Computed values

- CsScGeTe3 (P21/m, #11): r²SCAN+rVV10 heat of formation -1.03 eV/atom
- CaHgBr2 (R-3m, #166): r²SCAN+rVV10 heat of formation -1.63 eV/atom
- FrTiBr3 (C2/m, #12): r²SCAN+U+rVV10 heat of formation -1.74 eV/atom
- Mg3TiRh4 (P4/mmm, #123): r2SCAN heat of formation -0.69 eV/atom
- YCoAl2 (Cmmm, #65): r2SCAN heat of formation -0.44 eV/atom
- CaCuSi (P63/mmc): r2SCAN heat of formation -0.42 eV/atom
- CuGaBr4 (P-42c): r²SCAN+rVV10 heat of formation -0.75 eV/atom
- MgAs2O4 (P42/mbc, #135): r2SCAN heat of formation -1.82 eV/atom
- SrAgGe (P-6m2, #187): r2SCAN heat of formation -0.47 eV/atom
- MgNiPt2 (I4/mmm, #139): r2SCAN heat of formation -0.50 eV/atom
- AgAl6 (R-3m, #166): r2SCAN heat of formation 0.00 eV/atom
- Ba3Rh2 (R-3, #148): r2SCAN heat of formation -0.16 eV/atom
- K2TlCaBr5 (Cmc21, #36): r²SCAN+rVV10 heat of formation -1.81 eV/atom
- K2U2PuSe6 (C2/m, #12): r²SCAN+rVV10 heat of formation -1.68 eV/atom
- Ba3AlSe4Cl (Pnma): r²SCAN+rVV10 heat of formation -2.19 eV/atom
- C18H22N8O2S2 (P-1, #2): r²SCAN+rVV10 heat of formation -0.12 eV/atom
- ScSi2 (Cmcm, #63): r2SCAN heat of formation -0.51 eV/atom
- Mn3NiPd4 (Fmmm, #69): r2SCAN heat of formation -0.40 eV/atom
- TaW2Si6 (C222, #21): r2SCAN heat of formation -0.31 eV/atom
- K2NaCo(CN)6 (P21/c): r2SCAN heat of formation -0.22 eV/atom
- Rb4Zr3Te16 (C2/c, #15): r²SCAN+rVV10 heat of formation -0.84 eV/atom
- SrLaB12 (Fm-3m, #225): r2SCAN heat of formation -0.58 eV/atom
- Na2AgCaBr5 (Cmc21, #36): r²SCAN+rVV10 heat of formation -1.62 eV/atom
- C2H18N18 (P-1, #2): r²SCAN+rVV10 heat of formation 0.01 eV/atom
- TlHgBr5 (C2/c, #15): r²SCAN+rVV10 heat of formation -0.47 eV/atom
- Ac2ScGaO6 (Fm-3m): r2SCAN heat of formation -3.38 eV/atom
- La3Ag2Zn (P4/mmm, #123): r2SCAN heat of formation -0.29 eV/atom
- Nb5Pt (Cmmm, #65): r2SCAN heat of formation -0.27 eV/atom
- C16H14F3N5O (P21, #4): r²SCAN+rVV10 heat of formation -0.21 eV/atom
- Sr2EuCu2NbO8 (I4/mcm, #140): r2SCAN heat of formation -2.51 eV/atom
- NbW4Mo3 (Pmmm): r2SCAN heat of formation -0.03 eV/atom
- Mg2NiSn2 (I41/amd): r2SCAN heat of formation -0.16 eV/atom